First-principles data

Formula & System & Method & Remark & Al 2p3/2 XPS binding energy referred to the vacuum level of the surface before adsorption and calibrated to a single measured peak [eV] \\
\hline
amorphous Al2O3 with 7.2 OH per nm² & surface Al atom (bonded to 5 O, and to O of the adsorbate; 1.9 Å below the adsorbate-free surface's top heavy atom) beside intact adsorbed acetone, coverage 0.90 per nm² & PBEsol ΔSCF on r²SCAN+rVV10 geometries & one small patch, and a learned potential made the glass; the surface is metastable, as it has a lower form; its calibration, in a metal, may not carry over & 79.59 \\